First-principles data

r2SCAN+rVV10 run on 2H-gallium antimonide, temp. 300 K finished: median free path (heat carriers) = 260 nm, median speed (heat carriers) = 2.1 km/s, median lifetime (heat carriers) = 140 ps
r2SCAN run on SrCaF4 [I41/amd], at 300 K finished: median free path (heat carriers) = 19 nm, median speed (heat carriers) = 2.9 km/s, median lifetime (heat carriers) = 5.5 ps
r2SCAN run on PdMgO3 [R3c], temp. 300 K finished: median free path (heat carriers) = 110 nm, median speed (heat carriers) = 3.8 km/s, median lifetime (heat carriers) = 25 ps
r2SCAN run on defect chalcopyrite cadmium thiogallate, temp. 600 K finished: median free path (heat carriers) = 56 nm, median speed (heat carriers) = 2.3 km/s, median lifetime (heat carriers) = 20 ps
r2SCAN run on InLa5S8 [I-4], temp. 600 K finished: median free path (heat carriers) = 9.8 nm, median speed (heat carriers) = 2.2 km/s, median lifetime (heat carriers) = 4.1 ps
r2SCAN+U run on RuFeBa4O8 [Cmmm], temp. 600 K finished: median free path (heat carriers) = 21 nm, median speed (heat carriers) = 2.6 km/s, median lifetime (heat carriers) = 7.1 ps
r2SCAN+rVV10 run on GaCuTeSe [Cc], temp. 600 K finished: median free path (heat carriers) = 61 nm, median speed (heat carriers) = 2.2 km/s, median lifetime (heat carriers) = 26 ps
r2SCAN+U run on Na3Mn2SbO6 [C2/m], at 600 K finished: median free path (heat carriers) = 14 nm, median speed (heat carriers) = 3.5 km/s, median lifetime (heat carriers) = 3.7 ps